First-principles data

We ran HISS on δ-Al3Ni2 (uniaxially strained by -1% along [11-20]) and found that its density of states within about 0.2 eV of the Fermi level is 0.193 states/eV per atom, its energy relative to the unstrained cell is 0.952 meV/atom and its uniaxial stress, positive in tension is -2.296 GPa.
We ran HSE06 on trigonal Hf2ZrWN4 (space group P3m1, no. 156) and found that its density of states within about 0.2 eV of the Fermi level is 0.197 states/eV per atom.
When orthorhombic Mo2PtB2 (space group Immm, no. 71) (at the lattice parameters of Mo2CoB2) is calculated with PBEsol, the density of states within about 0.2 eV of the Fermi level is 0.372 states/eV per atom, the Drude plasma energy (mean over directions) is 4.816 eV and the resistivity times mean free path, ρλ (mean over directions) is 10.89 10⁻¹⁶ Ω m².
When tetragonal MnFe2Al3 (space group P4/mmm, no. 123) (pressure: 12 GPa) is calculated with rev-vdW-DF2, the density of states within about 0.2 eV of the Fermi level is 0.956 states/eV per atom, the spin polarisation near the Fermi level is -61.75 % and the largest spin moment on one atom is 1.979 μB.
We ran r2SCAN on LaTi2Si2C (space group P4/mmm) (on the lattice of LaV2Si2C) and found that its density of states within about 0.2 eV of the Fermi level is 0.370 states/eV per atom.
We ran r2SCAN+D3(BJ)-ATM+SOC on rhombohedral ZnAg (space group R-3m, no. 166) (at the lattice parameters of AuAg) and found that its density of states within about 0.2 eV of the Fermi level is 0.275 states/eV per atom and its mean Fermi velocity is 12.67 10⁵ m/s.
We ran LDA on hexagonal MoP (space group P-6m2, no. 187) ((11-20) in-plane biaxial strain of -1.5%) and found that its density of states within about 0.2 eV of the Fermi level is 0.380 states/eV per atom, its mean Fermi velocity is 6.362 10⁵ m/s, its energy relative to the unstrained cell is 9.991 meV/atom and its mean in-plane stress, positive in tension is -7.746 GPa.
When tetragonal Ag3BiTe4 (space group I4/mmm, no. 139) (at the lattice parameters of In3BiTe4) is calculated with HSE06 (remark: doubtful), the density of states within about 0.2 eV of the Fermi level is 0.634 states/eV per atom.